Computed values

Task: estimate the HISS result for Al on Si's site next to Al on Si's site in diamond cubic Si (Fd-3m) (net spin 0 μB at charge 0 and 1 μB at charge -1) (remark: from an extrapolated curve; such barriers missed their lab check, and real ones can be far lower).
Answer: classical capture barrier from the configuration-coordinate curves (electron capture at charge 0) 0.07 eV

Task: estimate the DD-r2SCAN result for the Al_Ga-V_O complex in β-gallia (C2/m) (CN(O site) = 3 Ga at 1.91 Å on average, CN(Ga site) = 6 O at 2.00 Å on average, total moment 1 μ_B in the +1 charge state and 0 μ_B in the 0 charge state, using the metastable structure of the 0 charge state) (remark: one charge is never the lowest (negative U); the pair isn't bound at some charges; one vibration describes it poorly; such barriers missed their lab check, and real ones can be far lower).
Answer: classical capture barrier from the configuration-coordinate curves (electron capture at charge +1) 0.13 eV and Marcus capture barrier (electron capture at charge +1) 0.00 eV

Q: What does HSE06 hybrid DFT give for the Si_Ga-V_In complex in IGZO (P2/m) (ordered-cation cell, In site, coordination number 6 (O), d_avg = 2.19 Å, M = 2 μB (q = +2), M = 1 μB (q = +1)) (remark: the same atoms are lower as another defect; from an extrapolated curve; such barriers missed their lab check, and real ones can be far lower)?
A: The classical capture barrier from the configuration-coordinate curves (electron capture at charge +2) is 0.32 eV, the Marcus capture barrier (electron capture at charge +2) is 0.41 eV, the classical capture barrier from the configuration-coordinate curves (hole capture at charge +1) is 0.07 eV and the Marcus capture barrier (hole capture at charge +1) is 0.08 eV.

Task: estimate the HSE06 hybrid DFT result for Pb on Zr's site in monoclinic ZrO2 (P21/c) (net spin 1 μB at charge -1 and 0 μB at charge -2) (remark: one charge is never the lowest (negative U); the host also self-traps holes; such barriers missed their lab check, and real ones can be far lower).
Answer: classical capture barrier from the configuration-coordinate curves (hole capture at charge -2) 1.14 eV and Marcus capture barrier (hole capture at charge -2) 0.87 eV

Task: estimate the DD-r2SCAN result for the point defect Rh_Ti in rutile titania (P4_2/mnm) (total spin moment of 3 μB in the +2 charge state and 2 μB in the +1 charge state) (remark: depends on the cell's size; the host also self-traps holes; from an extrapolated curve; such barriers missed their lab check, and real ones can be far lower).
Answer: classical capture barrier from the configuration-coordinate curves (hole capture at charge +1) 0.05 eV and Marcus capture barrier (hole capture at charge +1) 0.04 eV

Task: estimate the DD-r2SCAN result for the point defect Ni_Y in cubic yttrium(III) oxide (Y site, CN = 6 (O), d_avg = 2.28 Å, M = 1 μB (q = +2), 0 μB (q = +1), metastable at q = +2) (remark: the same atoms are lower as another defect; the carrier moves to other atoms on the way, and a lower barrier may exist; the host also self-traps holes; such barriers missed their lab check, and real ones can be far lower).
Answer: classical capture barrier from the configuration-coordinate curves (hole capture at charge +1) 0.03 eV and Marcus capture barrier (hole capture at charge +1) 0.00 eV

Q: What does r2SCAN meta-GGA give for the point defect Se_O in c-indium sesquioxide (total spin moment of 1 μB in the +5 charge state and 0 μB in the +4 charge state) (remark: it has rearranged away from the named sites; one charge is never the lowest (negative U); an unsure charge correction; one charge would lose its carrier to a band; the host also self-traps holes; such barriers missed their lab check, and real ones can be far lower)?
A: The classical capture barrier from the configuration-coordinate curves (hole capture at charge +4) is 0.55 eV.

Q: What does HSE06 hybrid DFT give for the C_Si-H_i complex in zinc-blende SiGe (ordered alloy, total magnetic moment 1 μB for q = 0 and 0 μB for q = -1, metastable configuration for q = -1) (remark: the same atoms are lower as another defect; from an extrapolated curve; such barriers missed their lab check, and real ones can be far lower)?
A: The classical capture barrier from the configuration-coordinate curves (hole capture at charge -1) is 0.46 eV.

Q: What does HISS give for the Mg_Al-V_O complex in sapphire (aluminium oxide) (total spin moment of 0 μB in the +1 charge state and 1 μB in the 0 charge state) (remark: such barriers missed their lab check, and real ones can be far lower)?
A: The classical capture barrier from the configuration-coordinate curves (electron capture at charge +1) is 1.75 eV, the Marcus capture barrier (electron capture at charge +1) is 1.49 eV, the classical capture barrier from the configuration-coordinate curves (hole capture at charge 0) is 1.42 eV and the Marcus capture barrier (hole capture at charge 0) is 1.31 eV.

Task: estimate the HISS result for the point defect Ni_Zn in zinc-blende ZnS (F-43m) (total spin moment of 2 μB in the 0 charge state and 1 μB in the -1 charge state) (remark: such barriers missed their lab check, and real ones can be far lower).
Answer: classical capture barrier from the configuration-coordinate curves (electron capture at charge 0) 1.17 eV and Marcus capture barrier (electron capture at charge 0) 1.11 eV

Task: estimate the r2SCAN meta-GGA result for N on O's site in rhombohedral LaAlO3 (R-3c) (net spin 1 μB at charge 0 and 0 μB at charge -1) (remark: such barriers missed their lab check, and real ones can be far lower).
Answer: classical capture barrier from the configuration-coordinate curves (electron capture at charge 0) 1.10 eV, Marcus capture barrier (electron capture at charge 0) 1.26 eV and Marcus capture barrier (hole capture at charge -1) 0.03 eV

Task: estimate the HISS result for Si on Hf's site next to W on Hf's site in monoclinic HfO2 (P21/c) (net spin 1 μB at charge -1 and 2 μB at charge -2, in a metastable form at charge -2) (remark: may be a broken-symmetry spin state; such barriers missed their lab check, and real ones can be far lower).
Answer: classical capture barrier from the configuration-coordinate curves (electron capture at charge -1) 0.05 eV and Marcus capture barrier (electron capture at charge -1) 0.05 eV